Ti3SnC4 (P-43m) by PET-OMat-S (machine-learned potential) -> volume 14.1 Å³ per atom